Computed values

We ran r2SCAN+D3(BJ) on As2OSe2 (C2/m) and found that its mean distance from O to its 3 nearest neighbours is 2.088 Å.